{"compound": "WMoSe4", "space_group": "Pmma", "system": "sheet, 1 layer", "method": "PBE+D3(BJ)", "cleaving energy [J/m²]": 0.57}
{"compound": "MgH4ZnO4", "space_group": "P2/m", "system": "sheet, 2 layers", "method": "LDA", "cleaving energy [J/m²]": 0.99}
{"compound": "2H-WTe2", "space_group": "P6_3/mmc", "system": "free-standing 2D crystal, 4 monolayers", "method": "rev-vdW-DF2", "cleaving energy [J/m²]": 0.35}
{"compound": "monoclinic ordered WS1.5Se0.5", "space_group": "Cm", "system": "free-standing 2D crystal, 2 monolayers", "method": "PBE+D3(BJ)", "cleaving energy [J/m²]": 0.58}
{"compound": "rhombohedral nickel bromide (NiBr2)", "space_group": "R-3m", "system": "free-standing 2D crystal, 3 monolayers", "method": "LDA", "cleaving energy [J/m²]": 0.22}
{"compound": "monoclinic iron niobium selenide (FeNbSe4)", "space_group": "Cm", "system": "free-standing 2D crystal, 1 ML", "method": "PBE+D3(BJ)", "cleaving energy [J/m²]": 0.51}
{"compound": "rhombohedral graphite (C)", "space_group": "R-3m", "system": "free-standing 2D crystal, 3 monolayers", "method": "r2SCAN+rVV10", "cleaving energy [J/m²]": 0.44}
{"compound": "monoclinic W3S3TeSe2", "space_group": "Cm", "system": "free-standing 2D crystal, 1 ML", "method": "r2SCAN+D3(BJ)", "cleaving energy [J/m²]": 0.48}